Computed values

PET-OMat-S (machine-learned potential) predicts that Mn2SiGe (P21) has a formation enthalpy of -0.28 eV/atom. M06-2X gives monoclinic MgPbSe2 (C2/m, monoclinic) a calculated energy gap of 3.52 eV. DFT (LDA) predicts that cubic CoNbSi (F-43m, cubic) (remark: without LO-TO splitting) has a highest phonon wavenumber at q = 0 (without LO–TO splitting) of 343 cm-1. r²SCAN+D3(BJ)+SOC predicts that tetragonal Bi4CuAu4 (I-42m, tetragonal) has a volume of 23.7 Å³ per atom. hybrid DFT (HSE06) predicts that monoclinic NbLi3S2Se2 (Cc, monoclinic) (remark: doubtful: a label or description may not fit the structure that was computed) has a total energy with respect to the Cmm2-ordered phase of 0.925 meV atom⁻¹. PET-OMat-S (machine-learned potential) gives tetragonal ordered SnS0.2Se0.8 (I4/m, tetragonal) a c44 of 11.49 GPa, a Hill-averaged Poisson ratio of 0.300, a longitudinal sound velocity vl (polycrystalline) of 3.701 km s⁻¹, a transverse wave speed cT in a polycrystalline solid of 1.977 km s⁻¹ and a Debye characteristic temperature from elastic data of 218.6 K. hybrid DFT (HSE06) gives triclinic Cu2PbSr3O6 (P-1, triclinic) (P-1 ordered phase, 39% dissimilar pairs) a formation enthalpy of -1.72 eV/atom. optB88-vdW gives monoclinic VTi3B4 (Cm, monoclinic) (+0.75% strain applied along the [100] axis) a D(E) averaged from about 0.2 eV below to about 0.2 eV above EF of 0.496 states/eV per atom. PET-OMat-S (machine-learned potential) predicts that hexagonal ScBr2I (P63/mmc, hexagonal) (remark: without LO-TO splitting) has a highest phonon wavenumber at q = 0 (without LO–TO splitting) of 294 cm-1. hybrid DFT (HSE06) predicts that orthorhombic Pt3Fe4Mn (Pmm2, orthorhombic) (with the lattice vectors of MnFe4Ni3) (remark: doubtful: it relaxed to a cell whose proportions differ from the given one's by over 8%) has a net magnetization of 2.22 μ_B/atom. DFT (PBEsol) gives A15-type V3Ge (+2.25% [001]/[110] shear strain) a D(E) averaged from about 0.2 eV below to about 0.2 eV above EF of 1.514 states/eV per atom, an E_strained − E_unstrained of 0.413 meV atom⁻¹ and a shear stress σs of 0.943 GPa. PET-OMat-S (machine-learned potential) gives tetragonal MnHg4Se4Te (I-4, tetragonal) a Voigt–Reuss–Hill shear modulus of 13.06 GPa, an aggregate Young's modulus Y (VRH) of 35.41 GPa, a c11 of 55.12 GPa, a c12 of 31.42 GPa, a c13 of 36.39 GPa and a c33 of 50.80 GPa. PET-MAD-S 1.6+D3(BJ) (machine-learned potential) predicts that CdHg4Se5 (I-4) (-1.5% biaxial strain in the (001) plane) has a volume of 28.9 Å³ per atom. SCAN+rVV10 predicts that cubic WNi (Pm-3m, cubic) (with the lattice vectors of NiMn) has a D(E) averaged from about 0.2 eV below to about 0.2 eV above EF of 1.201 states/eV per atom, a mean magnitude of the group velocity on the Fermi surface of 3.537 10⁵ m/s and a largest single-site spin moment (m_max) of 0.009 Bohr magnetons. DFT (PBEsol) gives tetragonal Pd6TaSb (P4/mmm, tetragonal) a calculated energy gap of 0.00 eV. DFT (PBEsol) predicts that monoclinic Zn2BaCs2S4 (C2/m, monoclinic) has a Voigt–Reuss–Hill shear modulus of 14.28 GPa, an aggregate Young's modulus Y (VRH) of 35.04 GPa, a Hill-averaged Poisson ratio of 0.227, a longitudinal sound velocity vl (polycrystalline) of 3.097 km s⁻¹ and a transverse wave speed cT in a polycrystalline solid of 1.840 km s⁻¹. r²SCAN+rVV10 predicts that orthorhombic ordered Sn0.5Si0.5C3 (Amm2, orthorhombic) (+1% strain applied along the [010] axis) has a refractive index at 193 nm of 1.092 and an imaginary refractive index (193 nm) of 0.926. MACE-MPA-0+D3(BJ) (machine-learned potential) predicts that rhombohedral LaHI2 (R3m, rhombohedral) (remark: without LO-TO splitting) has a highest phonon wavenumber at q = 0 (without LO–TO splitting) of 828 cm-1. DFT (r2SCAN) gives rhombohedral cesium hexafluorobromate (CsBrF6) (R-3m, rhombohedral) (with the lattice vectors of CsClF6) a strong optical absorption onset E_onset at 10 μm⁻¹ of 4.138 eV, a reflectivity at 589 nm of 8.625 %, a refractive index at 589 nm of 1.832, an imaginary refractive index (589 nm) of 0.000, a refractive index at 193 nm of 1.438 and an imaginary refractive index (193 nm) of 0.407. PET-OMat-S (machine-learned potential) predicts that Ba3PtO4 (R-3c) has a volume of 20.1 Å³ per atom. DFT (PBEsol) gives W3TaB4 (Amm2) a D(E) averaged from about 0.2 eV below to about 0.2 eV above EF of 0.325 states/eV per atom. MACE-MPA-0 (machine-learned potential) predicts that trigonal Cu2ThP2 (P-3m1, trigonal) has a K0 of 99 GPa. MACE-MPA-0 (machine-learned potential) predicts that trigonal Sn2CaBa3O9 (P-3m1, trigonal) ((10-10) in-plane biaxial strain of -3%, no out-of-plane cell relaxation) has an E_strained − E_unstrained of 22.13 meV atom⁻¹ and an average of the two in-plane principal stresses (tension taken as positive) of -8.046 GPa. PBEsol+DMFT predicts that tetragonal Co3Mo (I4/mmm, tetragonal) has a largest local d moment surviving at long times in the paramagnet of 0.478 Bohr magnetons, a max. d-shell μ_inst of 1.756 Bohr magnetons and an effective mass enhancement of 1.630.